Simulation summary

* Ti3Sn [Pm-3m, #221], Bi dopant on a Ti site, substitution level 1/24: LDA (remark: doubtful: it includes the strain energy of another functional's geometry) substitution energy 0.70 eV
* CaAuGa [Imm2, #44]: PET-OMat-S (machine-learned potential) lowest optical phonon at the zone centre (negative if imaginary) 54.65 cm⁻¹
* AuCrTe2(11-20) [R-3m, #166], 7.9-Å-thick slab: PBEsol+DMFT largest lasting moment of a d shell in the paramagnet 3.919 μB, largest instantaneous moment of a d shell 4.064 μB
* Ag3Al5 [P2/m, #10], neutral vacant Al site (next to 4 Ag and 8 Al), 32 atoms per supercell: r2SCAN mean outward shift of the defect site's first shell of neighbours -0.041 Å, largest shift of a host atom 0.052 Å
* Ta2Pd3 [I4/mmm, #139], vanadium dopant on a Ta site, substitution level 1/10: PET-OMat-S (machine-learned potential) substitution energy 0.30 eV
* ordered CaIrGa0.5Al0.5(001) [C2/c, #15], 4.2-Å-thick slab: SG4 (remark: doubtful) density of states within about 0.2 eV of the Fermi level 0.423 states/eV per atom
* Ba2AuInO4 [P4/mmm, #123], Tl dopant on an In site, substitution level 1/4: vdW-DF-C09 theoretical widest gap near the Fermi level 0.827 eV, theoretical gap between filled and empty levels 0.827 eV
* ScNi7 [P-6m2, #187]: PBEsol density of states within about 0.4 eV of the Fermi level 1.335 states/eV per atom, spin polarisation near the Fermi level -39.50 %, largest spin moment on one atom 0.455 μB
* SnGe8Si3 [P1, #1], Ga dopant on a Ge site (site 6 of 8), substitution level 1/16: r²SCAN+rVV10 substitution energy 0.23 eV
* Ru5Pt4(001) [I4/mmm, #139], 3.8-Å-thick slab: r²SCAN+SOC (remark: doubtful: it includes the strain energy of another functional's geometry) surface energy 2.63 J/m2
* PuCo2Si2 [Fmmm], Pt substituting for Co, 1 in 12: LDA density of states within about 0.4 eV of the Fermi level 1.747 states/eV per atom, net spin moment of the cell 0.000 μB, largest spin moment on one atom 4.619 μB
* AgBS2 [P21], (100) surface, 13.0 Å film: r2SCAN (remark: doubtful: this method may have relaxed the cell to another structure than the given one) theoretical band gap 2.12 eV
* In3Ga3STe5 [Cm]: LDA (remark: doubtful: it includes the strain energy of another functional's geometry) formation energy -0.36 eV/atom
* trirutile-type NiTa2O6(001), 13.5-Å-thick slab: HSE06 mean distance to the nearest neighbour 1.917 Å, distance between the film's outermost nuclei 12.96 Å, shortest distance between two atoms 1.853 Å
* ordered Ga0.5Al0.5P0.5Sb0.5 [P2/m, #10]: r2SCAN shortest distance between two atoms 2.343 Å
* TiMo2Pt [P42/mmc], neutral Ti vacancy, 32-atom cell: HSE06 density of states within about 0.4 eV of the Fermi level 0.851 states/eV per atom